{"compound": "RuCl2(CO)3* → RuCl2(CO)2* + CO* on Ru(0001) precovered with 23.6 B atoms/nm²", "system": "cell cross-section 1.02 nm^2", "method": "harmonic transition-state theory on optB88-vdW//rev-vdW-DF2", "remark": "the same calculation in rev-vdW-DF2 missed its lab check on clean surfaces' barriers; the layer has a lower arrangement that the search missed; the barrier may be too high, as the path starts above the reactants' lowest state; the saddle has no imaginary mode on a rigid slab; the search may have missed a lower arrangement of the layer; a lower path, on which other bonds change too, may exist; may be too fast, as any rise to the separated fragments isn't counted", "log10 of the reactive sticking probability at 300 °C": 0.0}
{"compound": "decomposition of surface-bound CH3CH2I to surface-bound C2H5 and I on Mo(110) with 3.6 coadsorbed PF3 per nm²", "system": "cell cross-section 1.12 nm^2", "method": "harmonic transition-state theory on r2SCAN+rVV10//rev-vdW-DF2", "remark": "the same calculation in rev-vdW-DF2 missed its lab check on clean surfaces' barriers; any barrier to entering the layer is left out; further bonds break past the saddle", "base-10 logarithm of the reaction probability per incident gas molecule at 300 °C, if not blocked by the layer": 0.0}